Simulation summary

TASK gives Al-on-Hf substitutional defect near the amorphous HfO2/amorphous InGaZn4O7 heterointerface (at a depth of 1.0 Å in amorphous HfO2 from interface 1, 5-fold coordinated by O) (remark: one site in one model; one charge is only metastable; the glass itself may hold the carrier; the same calculation in HSE06 missed its lab check) an ε(0/-1) − E_VBM, a-InGaZn4O7 of -0.01 eV.